Simulation summary

- gas-phase dissociative ionization e⁻ + TeH(NHMe) → TeH + NHMe⁺ (rearranged) + 2 e⁻: r2SCAN-D4//ωB97X-D3(BJ) (remark: not checked against measurements) minimum energy thermochemically required for the reaction at 0 K 7.88 eV
- tetragonal pentavanadium trisilicide, r2SCAN structure: r2SCAN meta-GGA ρ₀λ product along a (constant mean free path approximation) 26.3 ×10⁻¹⁶ Ω m², (ρ₀λ)_c, constant mean free path 26.6 ×10⁻¹⁶ Ω m², resistivity-mean free path product ρλ in the constant-λ approximation (from the orientationally averaged conductivity) 26.4 ×10⁻¹⁶ Ω m²
- HfCpN adsorbed on Hf/N-terminated HfN(100): optB88-vdW//rev-vdW-DF2 (remark: the same calculation in rev-vdW-DF2 missed its lab check; the program warned about an electronic state) energy of formation from Hf(s), CH$_{4}$(g), NH$_{3}$(g) and H$_{2}$(g) 3.56 eV
- amorphous In-Ga-Zn oxide (In:Ga:Zn = 1:1:2), Zn atom (bonded to 4 O; 2.58 Å from the defect) at an O vacancy (charge +2; the missing O was bonded to 2 Ga and 1 Zn; nearest metals Zn at 1.9 Å, Ga at 2.2 Å, Zn at 2.5 Å, Zn at 2.6 Å and Ga at 2.9 Å): r2SCAN meta-GGA (remark: not checked against measurements; a learned potential made the glass; includes a lasting rearrangement of the glass; without the cell's charged background, about 0.2 eV higher per unit of positive charge; with the core hole its sign may differ) Zn 1s XPS binding energy shift (initial-state approximation) referenced to the mean of all Zn sites in the defect-free film 0.21 eV, initial-state contribution to the Zn 1s binding energy shift, referenced to the same atom with no defect present 0.41 eV